DFT results

r²SCAN predicts that CaNi2P2 (space group I4/mmm) has a field gradient Vzz (Ca) of -0.59 ×10²¹ V/m², a field gradient's asymmetry (Ca) of 0.00, a quadrupole coupling size (Ca) of 0.584 MHz, a highest NQR line (Ca) of 0.125 MHz, a field gradient Vzz (Ni) of 1.36 ×10²¹ V/m² and a field gradient's asymmetry (Ni) of 0.00. r²SCAN predicts that TiNbIrPt (space group No. 47) has a field gradient Vzz (Ti) of -0.69 ×10²¹ V/m², a field gradient's asymmetry (Ti) of 0.82, a quadrupole coupling size (Ti) of 4.14 MHz, a highest NQR line (Ti) of 0.822 MHz, a field gradient Vzz (Nb) of -1.87 ×10²¹ V/m² and a field gradient's asymmetry (Nb) of 0.68. r²SCAN predicts that Pd8In2Bi (space group P4/mmm) has a field gradient Vzz (In) of -0.73 ×10²¹ V/m², a field gradient's asymmetry (In) of 0.00, a quadrupole coupling size (In) of 13.6 MHz, a highest NQR line (In) of 2.27 MHz, a field gradient Vzz (Bi) of -26.3 ×10²¹ V/m² and a field gradient's asymmetry (Bi) of 0.00. r2SCAN+U gives ZnMnSnO4 (space group No. 91) a field gradient Vzz (Zn) of 1.97 ×10²¹ V/m², a field gradient's asymmetry (Zn) of 1, a quadrupole coupling size (Zn) of 5.80 MHz, a highest NQR line (Zn) of 1.54 MHz, a field gradient Vzz (Mn) of -1.28 ×10²¹ V/m² and a field gradient's asymmetry (Mn) of 0.68.